Computed values

At the SevenNet-0 (machine-learned potential) level, the (11-20) surface of Li2NbVSe4 (P-6m2) (8.6 Å film) shows a surface energy of 0.6 J/m2. According to EAM (force field), a (110) slab of PdMoTi2 (Fm-3m, #225) (4.4 Å film) has a surface energy of 1.5 J/m2.